Relaxed structures from a DFT study of Pt on Si's site in SiC (F-43m)

They can include metastable forms and reference structures, such as a clean host or a free molecule. Learned potentials proposed many of the starting structures, and made any amorphous part.

A periodic cell (C108PtSi107, charge +2), relaxed in HSE06:
216
Lattice="0 13.0701 0 -13.0701 0 0 0 0 13.0701" pbc="T T T"
Si -8.702 0 -0.001
Si -4.368 0 -0.001
Pt 0 0 -0.001
Si -6.535 2.181 -0.001
Si -2.218 2.218 0.034
Si -4.366 4.366 0.004
Si 0 4.368 -0.001
Si -10.889 6.535 -0.001
Si -6.535 6.535 -0.001
Si -2.181 6.535 -0.001
Si -8.704 8.704 0.004
Si 0 8.701 -0.001
Si -10.852 10.852 0.034
Si -6.535 10.889 -0.001
C -11.921 1.149 1.148
C -7.624 1.089 1.089
C -3.277 1.092 1.092
C -9.796 3.274 1.094
C -5.449 3.27 1.089
C -1.093 3.276 1.092
C -11.981 5.446 1.089
C -7.623 5.447 1.09
C -3.27 5.448 1.089
C -9.8 7.621 1.089
C -5.447 7.623 1.09
C -1.089 7.624 1.089
C -11.977 9.793 1.092
C -7.622 9.8 1.089
C -3.274 9.795 1.094
C -1.149 11.921 1.148
C -9.794 11.977 1.092
C -5.446 11.981 1.089
Si -6.535 0 2.181
Si -2.218 0.034 2.217
Si -8.704 2.18 2.18
Si -4.371 2.188 2.188
Si -0.034 2.217 2.217
Si -10.89 4.366 2.18
Si -6.536 4.36 2.181
Si -2.188 4.371 2.188
Si -8.71 6.534 2.181
Si -4.36 6.536 2.181
Si 0 6.535 2.181
Si -10.882 8.699 2.188
Si -6.534 8.71 2.181
Si -2.181 8.704 2.18
Si -13.036 10.852 2.217
Si -8.699 10.882 2.188
Si -4.366 10.889 2.18
Si -10.852 13.036 2.217
C -9.796 1.095 3.274
C -5.449 1.09 3.269
C -1.093 1.092 3.276
C -11.975 3.274 3.274
C -7.624 3.268 3.268
C -3.27 3.269 3.269
C -9.802 5.446 3.268
C -5.447 5.446 3.268
C -1.09 5.448 3.269
C -11.98 7.621 3.269
C -7.624 7.623 3.268
C -3.269 7.624 3.268
C -9.801 9.8 3.269
C -5.446 9.801 3.268
C -1.095 9.796 3.274
C -11.977 11.977 3.276
C -7.622 11.98 3.269
C -3.275 11.975 3.274
Si -4.366 0.005 4.366
Si 0 0 4.368
Si -10.89 2.18 4.365
Si -6.536 2.181 4.359
Si -2.188 2.188 4.37
Si -8.712 4.358 4.358
Si -4.361 4.361 4.36
Si -0.005 4.366 4.365
Si -10.889 6.534 4.359
Si -6.535 6.535 4.358
Si -2.181 6.536 4.359
Si -13.065 8.704 4.365
Si -8.709 8.709 4.36
Si -4.359 8.711 4.358
Si -10.882 10.882 4.37
Si -6.534 10.889 4.359
Si -2.181 10.889 4.365
Si -8.704 13.065 4.366
C -11.981 1.089 5.446
C -7.623 1.09 5.446
C -3.27 1.09 5.448
C -9.802 3.268 5.445
C -5.447 3.268 5.446
C -1.09 3.27 5.448
C -11.98 5.447 5.446
C -7.624 5.446 5.445
C -3.268 5.446 5.446
C -9.802 7.623 5.446
C -5.446 7.624 5.445
C -1.091 7.623 5.446
C -11.98 9.8 5.448
C -7.624 9.802 5.446
C -3.269 9.801 5.445
C -9.8 11.98 5.448
C -5.447 11.979 5.446
C -1.089 11.981 5.446
Si -10.889 0 6.534
Si -6.535 0 6.534
Si -2.181 0 6.534
Si -8.71 2.181 6.533
Si -4.36 2.181 6.535
Si 0 2.181 6.534
Si -10.889 4.36 6.533
Si -6.535 4.359 6.534
Si -2.181 4.36 6.535
Si -8.711 6.535 6.534
Si -4.359 6.535 6.534
Si 0 6.535 6.534
Si -10.889 8.71 6.535
Si -6.535 8.711 6.534
Si -2.181 8.71 6.533
Si -8.71 10.889 6.535
Si -4.36 10.889 6.533
Si 0 10.889 6.534
C -9.8 1.09 7.621
C -5.447 1.09 7.622
C -1.089 1.089 7.623
C -11.98 3.27 7.621
C -7.624 3.268 7.623
C -3.269 3.268 7.623
C -9.802 5.446 7.623
C -5.446 5.446 7.623
C -1.091 5.447 7.622
C -11.98 7.623 7.622
C -7.624 7.624 7.623
C -3.268 7.623 7.623
C -9.802 9.801 7.623
C -5.447 9.802 7.623
C -1.09 9.8 7.621
C -11.981 11.981 7.623
C -7.623 11.979 7.622
C -3.27 11.98 7.621
Si -8.704 0.005 8.703
Si 0 0 8.701
Si -10.882 2.188 8.698
Si -6.534 2.181 8.709
Si -2.181 2.18 8.703
Si -13.065 4.366 8.703
Si -8.709 4.361 8.709
Si -4.359 4.358 8.711
Si -10.889 6.536 8.709
Si -6.535 6.535 8.711
Si -2.181 6.534 8.709
Si -8.712 8.711 8.711
Si -4.361 8.709 8.709
Si -0.005 8.704 8.703
Si -10.89 10.889 8.703
Si -6.536 10.889 8.709
Si -2.188 10.882 8.698
Si -4.366 13.065 8.703
C -11.977 1.092 9.793
C -7.622 1.09 9.8
C -3.275 1.095 9.795
C -9.801 3.269 9.8
C -5.446 3.268 9.801
C -1.095 3.274 9.795
C -11.98 5.448 9.8
C -7.624 5.446 9.801
C -3.269 5.446 9.801
C -9.802 7.624 9.801
C -5.447 7.623 9.801
C -1.09 7.621 9.8
C -11.975 9.795 9.795
C -7.624 9.801 9.801
C -3.27 9.8 9.8
C -9.796 11.975 9.795
C -5.449 11.98 9.8
C -1.093 11.977 9.793
Si -10.852 0.034 10.852
Si -6.535 0 10.888
Si -13.036 2.218 10.852
Si -8.699 2.188 10.881
Si -4.366 2.18 10.889
Si -10.882 4.371 10.881
Si -6.534 4.36 10.888
Si -2.181 4.366 10.889
Si -8.71 6.536 10.888
Si -4.36 6.534 10.888
Si 0 6.535 10.888
Si -10.89 8.704 10.889
Si -6.536 8.71 10.888
Si -2.188 8.699 10.881
Si -8.704 10.889 10.889
Si -4.371 10.882 10.881
Si -0.034 10.852 10.852
Si -2.218 13.036 10.852
C -1.149 1.149 11.92
C -11.921 11.921 11.92
C -9.794 1.092 11.977
C -5.446 1.089 11.98
C -11.977 3.276 11.977
C -7.622 3.27 11.98
C -3.275 3.274 11.975
C -9.8 5.448 11.98
C -5.447 5.447 11.979
C -1.089 5.446 11.98
C -11.981 7.624 11.98
C -7.623 7.623 11.979
C -3.27 7.621 11.98
C -9.796 9.796 11.975
C -5.449 9.8 11.98
C -1.093 9.793 11.977
C -7.624 11.981 11.98
C -3.277 11.977 11.977
Si -10.852 2.218 13.035
Si -2.218 10.852 13.035
Si -8.704 4.366 13.064
Si -4.366 8.704 13.064

A periodic cell (C108PtSi107, charge +1, net moment 1 μB), relaxed in HSE06:
216
Lattice="0 13.0701 0 -13.0701 0 0 0 0 13.0701" pbc="T T T"
Si -8.712 0 -0.001
Si -4.358 0 -0.001
Pt 0 0 -0.001
Si -6.535 2.179 -0.001
Si -2.205 2.228 0.023
Si -4.369 4.367 0.003
Si 0 4.374 -0.001
Si -10.886 6.535 -0.001
Si -6.535 6.535 -0.001
Si -2.184 6.535 -0.001
Si -8.702 8.702 0.003
Si 0 8.696 -0.001
Si -10.866 10.842 0.024
Si -6.535 10.891 -0.001
C -7.626 1.088 1.088
C -3.265 1.093 1.087
C -11.926 1.205 1.143
C -9.788 3.285 1.092
C -5.447 3.267 1.09
C -1.096 3.294 1.095
C -7.619 5.448 1.09
C -11.979 5.45 1.091
C -3.275 5.451 1.091
C -9.796 7.618 1.091
C -5.451 7.622 1.09
C -1.092 7.62 1.091
C -11.974 9.775 1.095
C -7.623 9.802 1.09
C -3.282 9.785 1.092
C -1.144 11.864 1.143
C -9.805 11.977 1.087
C -5.444 11.981 1.088
Si -6.535 0 2.178
Si -2.193 0.013 2.192
Si -8.708 2.182 2.177
Si -4.362 2.182 2.183
Si -0.024 2.228 2.204
Si -10.888 4.366 2.181
Si -6.535 4.357 2.18
Si -2.188 4.375 2.188
Si -8.708 6.533 2.181
Si -4.362 6.537 2.181
Si 0 6.535 2.183
Si -10.882 8.695 2.188
Si -6.536 8.712 2.181
Si -2.182 8.704 2.181
Si -13.046 10.842 2.204
Si -8.708 10.887 2.183
Si -4.362 10.887 2.177
Si -10.877 13.056 2.193
C -9.801 1.095 3.269
C -5.446 1.089 3.267
C -1.088 1.093 3.264
C -11.978 3.285 3.281
C -7.623 3.267 3.268
C -3.269 3.27 3.268
C -9.799 5.447 3.271
C -5.447 5.446 3.269
C -1.091 5.451 3.274
C -11.979 7.618 3.274
C -7.623 7.624 3.269
C -3.271 7.623 3.271
C -9.801 9.8 3.268
C -5.447 9.803 3.268
C -1.092 9.785 3.281
C -11.983 11.977 3.264
C -7.624 11.981 3.267
C -3.27 11.974 3.269
Si -4.36 0.001 4.36
Si 0 0 4.357
Si -10.893 2.182 4.361
Si -6.535 2.179 4.358
Si -2.183 2.182 4.361
Si -8.711 4.357 4.358
Si -4.36 4.358 4.359
Si -0.003 4.367 4.368
Si -10.888 6.533 4.362
Si -6.535 6.535 4.358
Si -2.182 6.537 4.362
Si -13.067 8.702 4.368
Si -8.71 8.711 4.359
Si -4.359 8.713 4.358
Si -10.887 10.887 4.361
Si -6.535 10.891 4.358
Si -2.178 10.887 4.361
Si -8.71 13.068 4.36
C -11.981 1.088 5.443
C -7.624 1.089 5.446
C -3.268 1.089 5.445
C -9.801 3.267 5.446
C -5.447 3.267 5.446
C -1.09 3.267 5.447
C -7.624 5.445 5.446
C -3.27 5.446 5.447
C -9.801 7.624 5.447
C -5.447 7.624 5.446
C -11.98 9.802 5.447
C -7.624 9.803 5.446
C -3.269 9.803 5.446
C -9.802 11.981 5.445
C -5.446 11.98 5.446
C -1.089 11.981 5.443
C -11.979 5.448 5.451
C -1.091 7.622 5.451
Si -10.891 0 6.534
Si -6.535 0 6.534
Si -2.179 0 6.534
Si -8.712 2.179 6.535
Si -4.358 2.179 6.534
Si 0 2.179 6.534
Si -10.889 4.357 6.535
Si -6.535 4.357 6.534
Si -2.181 4.357 6.534
Si -8.711 6.535 6.534
Si -4.359 6.535 6.534
Si 0 6.535 6.534
Si -10.889 8.712 6.534
Si -6.535 8.713 6.534
Si -2.181 8.712 6.535
Si -8.712 10.891 6.534
Si -4.358 10.891 6.535
Si 0 10.891 6.534
C -9.802 1.089 7.623
C -5.446 1.089 7.623
C -1.089 1.088 7.625
C -11.98 3.267 7.622
C -7.624 3.267 7.623
C -3.269 3.267 7.623
C -9.801 5.446 7.622
C -5.447 5.445 7.623
C -1.091 5.448 7.618
C -11.979 7.622 7.618
C -7.624 7.624 7.623
C -3.27 7.624 7.622
C -9.801 9.803 7.623
C -5.447 9.803 7.623
C -1.09 9.802 7.622
C -11.982 11.981 7.625
C -7.624 11.98 7.623
C -3.268 11.981 7.623
Si -8.71 0.001 8.709
Si 0 0 8.712
Si -10.887 2.182 8.708
Si -6.535 2.179 8.711
Si -2.178 2.182 8.707
Si -13.067 4.367 8.701
Si -8.71 4.358 8.71
Si -4.359 4.357 8.71
Si -10.888 6.537 8.707
Si -6.535 6.535 8.711
Si -2.182 6.533 8.707
Si -8.711 8.713 8.711
Si -4.36 8.711 8.71
Si -0.003 8.702 8.701
Si -10.893 10.887 8.707
Si -6.535 10.891 8.711
Si -2.183 10.887 8.708
Si -4.361 13.068 8.709
C -11.983 1.093 9.805
C -7.624 1.089 9.802
C -3.27 1.095 9.8
C -9.801 3.27 9.8
C -5.447 3.267 9.8
C -1.093 3.285 9.787
C -7.623 5.446 9.8
C -3.271 5.447 9.798
C -11.979 5.451 9.795
C -9.799 7.623 9.798
C -5.447 7.624 9.8
C -1.091 7.618 9.795
C -11.978 9.785 9.787
C -7.623 9.803 9.8
C -3.269 9.8 9.8
C -9.801 11.974 9.8
C -5.446 11.981 9.802
C -1.088 11.977 9.805
Si -10.877 0.013 10.876
Si -6.535 0 10.891
Si -13.046 2.228 10.865
Si -8.708 2.182 10.886
Si -4.362 2.182 10.892
Si -10.882 4.375 10.881
Si -6.536 4.357 10.888
Si -2.182 4.366 10.887
Si -8.708 6.537 10.888
Si -4.362 6.533 10.887
Si 0 6.535 10.886
Si -10.888 8.704 10.887
Si -6.535 8.712 10.888
Si -2.188 8.695 10.881
Si -0.024 10.842 10.865
Si -8.708 10.887 10.892
Si -4.362 10.887 10.886
Si -2.193 13.056 10.876
C -1.144 1.205 11.926
C -11.927 11.864 11.926
C -9.805 1.093 11.982
C -5.444 1.088 11.981
C -11.974 3.294 11.974
C -7.623 3.267 11.979
C -3.282 3.285 11.977
C -5.451 5.448 11.979
C -9.796 5.451 11.978
C -1.092 5.45 11.978
C -11.979 7.62 11.978
C -7.619 7.622 11.979
C -3.275 7.618 11.978
C -9.788 9.785 11.977
C -5.447 9.802 11.979
C -1.096 9.775 11.974
C -7.626 11.981 11.981
C -3.265 11.977 11.982
Si -10.866 2.228 13.045
Si -2.205 10.842 13.045
Si -8.702 4.367 13.066
Si -4.369 8.702 13.066

A periodic cell (C108PtSi107, net moment 2 μB), relaxed in HSE06:
216
Lattice="0 13.0701 0 -13.0701 0 0 0 0 13.0701" pbc="T T T"
Si -13.065 0 0.005
Si -8.723 0.005 0.003
Si -4.361 0.001 0.024
Si -10.893 2.182 0.001
Si -2.177 2.18 0.001
Si -8.712 4.355 0
Si -0.001 4.358 0
Si -10.89 6.531 0.001
Si -6.536 6.534 0
Si -13.061 8.708 0.003
Si -8.719 8.713 0.005
Si -4.352 8.713 0.024
Si -10.892 10.892 0.002
Si -6.573 10.908 0.037
Si -2.14 10.876 0.037
C -11.979 1.094 1.091
C -7.626 1.09 1.09
C -3.264 1.099 1.101
C -9.802 3.269 1.089
C -5.446 3.267 1.086
C -1.089 3.269 1.089
C -11.981 5.445 1.089
C -7.624 5.444 1.089
C -3.268 5.447 1.086
C -9.804 7.62 1.091
C -5.45 7.615 1.101
C -1.087 7.623 1.09
C -11.976 9.8 1.093
C -7.65 9.802 1.114
C -3.26 9.801 1.105
C -9.807 11.984 1.093
C -5.453 11.983 1.105
C -1.063 11.981 1.114
Si -10.893 0.004 2.181
Si -6.539 0.005 2.187
Si -2.173 0 2.183
Si -8.714 2.181 2.179
Si -4.357 2.184 2.183
Si 0 2.181 2.178
Si -10.892 4.357 2.178
Si -6.535 4.355 2.177
Si -2.178 4.358 2.177
Si -8.714 6.533 2.178
Si -4.357 6.529 2.183
Si 0.001 6.533 2.179
Si -10.891 8.71 2.181
Si -6.541 8.713 2.183
Si -2.174 8.708 2.187
Si -13.056 10.89 2.192
Si -8.727 10.894 2.192
Si -4.357 10.892 2.185
C -9.803 1.093 3.267
C -5.447 1.095 3.27
C -1.087 1.094 3.269
C -11.981 3.269 3.267
C -7.625 3.269 3.267
C -3.267 3.272 3.268
C -9.803 5.445 3.267
C -5.446 5.442 3.268
C -1.089 5.445 3.267
C -11.98 7.621 3.267
C -7.627 7.62 3.269
C -3.267 7.619 3.27
C -9.809 9.801 3.273
C -5.447 9.801 3.269
C -1.084 9.8 3.272
C -11.975 11.983 3.273
C -7.629 11.984 3.272
C -3.266 11.983 3.269
Si -13.067 0.004 4.355
Si -8.716 0.004 4.357
Si -4.357 0.003 4.356
Si -10.892 2.181 4.356
Si -6.536 2.182 4.357
Si -2.177 2.182 4.355
Si -8.714 4.357 4.356
Si -4.357 4.357 4.356
Si 0 4.357 4.356
Si -10.892 6.533 4.356
Si -6.536 6.531 4.355
Si -2.177 6.531 4.357
Si -13.067 8.71 4.357
Si -8.716 8.71 4.355
Si -4.357 8.711 4.356
Si -10.892 10.892 4.356
Si -6.538 10.892 4.356
Si -2.175 10.892 4.356
C -11.98 1.093 5.445
C -7.626 1.094 5.443
C -3.266 1.095 5.442
C -9.803 3.269 5.445
C -5.446 3.272 5.444
C -1.089 3.269 5.445
C -11.981 5.445 5.445
C -7.625 5.445 5.445
C -3.267 5.442 5.444
C -9.803 7.621 5.445
C -5.447 7.619 5.442
C -1.087 7.62 5.443
C -11.975 9.801 5.439
C -7.629 9.8 5.441
C -3.266 9.801 5.443
C -9.809 11.983 5.439
C -5.447 11.983 5.443
C -1.084 11.984 5.441
Si -10.891 0.004 6.531
Si -6.541 0 6.529
Si -2.174 0.005 6.525
Si -8.714 2.181 6.534
Si -4.357 2.184 6.529
Si 0.001 2.181 6.534
Si -10.892 4.357 6.534
Si -6.535 4.358 6.535
Si -2.178 4.355 6.535
Si -8.714 6.533 6.534
Si -4.357 6.529 6.529
Si 0 6.533 6.534
Si -10.893 8.71 6.531
Si -6.539 8.708 6.525
Si -2.173 8.713 6.529
Si -13.056 10.894 6.521
Si -8.727 10.89 6.521
Si -4.357 10.892 6.527
C -9.804 1.094 7.621
C -5.449 1.099 7.612
C -1.087 1.09 7.622
C -11.981 3.269 7.623
C -7.624 3.269 7.623
C -3.268 3.267 7.626
C -9.802 5.445 7.623
C -5.446 5.447 7.626
C -1.089 5.444 7.623
C -11.979 7.62 7.621
C -7.626 7.623 7.622
C -3.264 7.615 7.611
C -9.807 9.8 7.619
C -5.453 9.801 7.607
C -1.063 9.802 7.598
C -11.976 11.984 7.619
C -7.65 11.981 7.598
C -3.26 11.983 7.607
Si -13.061 0.005 8.709
Si -8.719 0 8.707
Si -4.352 0.001 8.688
Si -10.89 2.182 8.711
Si -6.536 2.18 8.712
Si -2.179 2.174 8.713
Si -8.712 4.358 8.712
Si -4.357 4.357 8.715
Si -0.001 4.355 8.712
Si -10.893 6.531 8.711
Si -6.534 6.539 8.713
Si -2.177 6.534 8.712
Si -13.065 8.713 8.707
Si -8.723 8.708 8.709
Si -4.361 8.713 8.688
Si -10.892 10.892 8.71
Si -6.573 10.875 8.675
Si -2.14 10.908 8.675
C -3.156 9.752 9.69
C -5.557 12.032 9.69
C -11.977 1.095 9.801
C -7.636 1.099 9.798
C -3.268 1.075 9.803
C -9.803 3.272 9.801
C -5.444 3.264 9.803
C -1.091 3.267 9.802
C -11.98 5.442 9.801
C -7.622 5.447 9.802
C -3.269 5.45 9.803
C -9.806 7.619 9.801
C -5.445 7.639 9.803
C -1.077 7.615 9.798
C -11.979 9.801 9.8
C -7.64 9.801 9.795
C -9.805 11.983 9.8
C -1.073 11.983 9.795
Si -10.892 0.003 10.891
Si -6.56 0.001 10.895
Si -2.153 0.001 10.887
Si -13.065 2.184 10.891
Si -8.718 2.184 10.891
Si -4.357 2.169 10.891
Si -10.892 4.357 10.891
Si -6.533 4.357 10.891
Si -2.18 4.357 10.891
Si -13.065 6.529 10.891
Si -8.718 6.529 10.891
Si -4.357 6.545 10.891
Si -10.892 8.711 10.891
Si -6.56 8.713 10.887
Si -2.153 8.713 10.895
Si -13.063 10.892 10.891
Si -8.72 10.892 10.891
Pt -4.357 10.892 10.891
C -9.806 1.095 11.981
C -5.445 1.075 11.979
C -1.077 1.099 11.984
C -11.98 3.272 11.981
C -7.622 3.267 11.98
C -3.269 3.264 11.979
C -9.803 5.442 11.981
C -5.444 5.45 11.979
C -1.091 5.447 11.98
C -11.977 7.619 11.981
C -7.636 7.615 11.984
C -3.268 7.639 11.979
C -9.805 9.801 11.982
C -1.073 9.801 11.987
C -11.979 11.983 11.982
C -7.64 11.983 11.987
C -5.557 9.751 12.092
C -3.156 12.032 12.092
Si -6.534 2.174 13.069
Si -4.357 4.357 13.067
Si -2.179 6.539 13.069
